Simulation summary

Task: estimate the PET-OMat-S (machine-learned potential) result for KTl2InBr4 (space group P2/m, #10) (-0.8% biaxial strain in the (100) plane).
Answer: E(ε) − E(0) 0.252 meV atom⁻¹ and average in-plane stress (σxx + σyy)/2 (tensile > 0) -0.136 GPa

Task: estimate the CHGNet 0.3.0 (machine-learned potential) result for Mn2CoAl (space group F-43m, #216) (+1.5% shear strain between [110] and [001]).
Answer: E(ε) − E(0) 0.597 meV atom⁻¹ and τ_shear 1.112 GPa

Q: What does PET-OMat-S (machine-learned potential) give for ZrMo2SiC4 (space group P3m1, #156) (+0.5% biaxial strain in the (10-10) plane)?
A: The E(ε) − E(0) is 0.500 meV atom⁻¹ and the average in-plane stress (σxx + σyy)/2 (tensile > 0) is 1.272 GPa.

Q: What does DFT (PBEsol) give for Sn5GeSi4C2 (space group Cm, #8) (+1% biaxial strain in the (001) plane)?
A: The E(ε) − E(0) is 2.361 meV atom⁻¹ and the average in-plane stress (σxx + σyy)/2 (tensile > 0) is 1.734 GPa.

Task: estimate the AM05 result for La2Zn2AsSbO2 (space group P4mm, #99) (+2.4% biaxial strain in the (001) plane, other dimensions held).
Answer: E(ε) − E(0) 12.11 meV atom⁻¹ and average in-plane stress (σxx + σyy)/2 (tensile > 0) 4.095 GPa

Task: estimate the SG4 result for 33R-SiC (+3% biaxial strain in the (0001) plane).
Answer: E(ε) − E(0) 32.50 meV atom⁻¹ and average in-plane stress (σxx + σyy)/2 (tensile > 0) 16.04 GPa

Q: What does DFT (PBEsol) give for Bi4Se3O4 (space group Amm2, #38) (-2.4% biaxial strain in the (010) plane)?
A: The E(ε) − E(0) is 8.678 meV atom⁻¹ and the average in-plane stress (σxx + σyy)/2 (tensile > 0) is -3.062 GPa.

Task: estimate the rVV10 result for Hf2SnSSe5 (space group P3m1, #156) (+0.8% uniaxial strain along [11-20]).
Answer: E(ε) − E(0) 0.515 meV atom⁻¹ and uniaxial stress (tension positive) 0.796 GPa